Within PET-OMat-S (machine-learned potential), MnPdPtSn (F-43m) (under an applied pressure of 4 GPa) is found to have a volume per atom of 16.2 Å³ per atom.
Within MACE-MPA-0 (machine-learned potential), CuRh<sub>2</sub>Ti<sub>2</sub>Zn (C2/m) is found to have a volume per atom of 14.8 Å³ per atom.